Simulation summary

## rutile TiO2 (P42/mnm), +1.8% shear strain between [110] and [001]
DFT (r2SCAN) results
calculated minimum direct band gap: 2.216 eV
observed: unstrained TiO2 (rutile, P42/mnm): smallest direct gap 3.2 eV

## W2AlC (P63/mmc), -0.75% equibiaxial strain in (10-10)
DFT (r2SCAN) results
lattice parameter c: 13.57 angstrom
ρ: 12.93 g cm⁻³
avg. NN distance rNN: 2.277 angstrom
shortest Al nearest-neighbour distance: 2.758 angstrom
maximum distance from Al to its first-shell neighbors: 2.992 angstrom
ε⊥ (normal to the (10-10) plane): 0.694 %

## ordered AgGaS0.5Te1.5 (P3m1)
BEEF-vdW results
cell volume per atom: 30 Å3/atom

## ordered Ag2GeSTe1.5Se0.5 (P1)
DFT (r2SCAN) results
E_form: -0.2 eV per atom

## ordered Ga2.5Al0.5NAs2 (P3m1)
PET-OMat-S (machine-learned potential) results
arithmetic mean of the Voigt and Reuss shear moduli: 34.16 GPa
Young's modulus E in the Hill approximation: 88.72 GPa
C11: 109.6 GPa
C12: 58.40 GPa
C13: 40.02 GPa
C33: 169.0 GPa

## InPO2 (R-3m)
DFT (PBEsol) results
C13: 94.52 GPa
C33: 336.2 GPa
C44: 48.25 GPa
Poisson's ratio (Voigt–Reuss–Hill average): 0.327
aggregate compressional wave velocity VP: 6.076 km/s
aggregate shear-wave velocity VS: 3.081 km/s

## arsenopyrite-type FeAsTe, -3% strain along [010], no Poisson relaxation
PET-OMat-S (machine-learned potential) results
strain energy: 13.87 meV per atom
σ (uniaxial, tension positive): -8.569 GPa

## ordered RbAl0.75Ga0.25Si0.5Ge0.5 (Imm2)
PET-MAD-S 1.6 (machine-learned potential) results
bulk modulus K: 34 GPa